DFT results

- m-HfO2, O-site vacancy neighboring substitutional Sr on the Hf site (V_{O}–Sr_{Hf}), on the O site with 3 Hf neighbours at a mean 2.08 Å, net spin 0 μB at charge +2 and 1 μB at charge +1, in a metastable form at charge +1: HISS (remark: one charge is never the lowest (negative U); from an extrapolated curve; such barriers missed their lab check, and real ones can be far lower) classical electron capture barrier at charge +2 from the configuration coordinate diagram 0.10 eV
- beta-Ga2O3 (space group C2/m), Sb on Ga's site, on the Ga site with 6 O neighbours at a mean 2.00 Å, net spin 0 μB at charge +2 and 1 μB at charge +1: DD-r²SCAN (remark: one charge is never the lowest (negative U); from an extrapolated curve; such barriers missed their lab check, and real ones can be far lower) classical electron capture barrier at charge +2 from the configuration coordinate diagram 0.02 eV, Marcus electron-capture barrier, q = +2 0.04 eV
- 3C-SiC (space group F-43m), vacancy of C, net spin 0 μB at charge +2 and 1 μB at charge +1: r2SCAN (remark: such barriers missed their lab check, and real ones can be far lower) classical barrier for hole capture at charge state +1 (configuration-coordinate diagram) 0.26 eV
- β-Si3N4 (space group P6_3/m), substitutional C on the Si site neighboring substitutional B on the Si site (C_{Si}–B_{Si}), net spin 1 μB at charge -2 and 0 μB at charge -3: HISS (remark: the pair isn't bound at some charges; one vibration describes it poorly; from an extrapolated curve; such barriers missed their lab check, and real ones can be far lower) classical barrier for hole capture at charge state -3 (configuration-coordinate diagram) 2.10 eV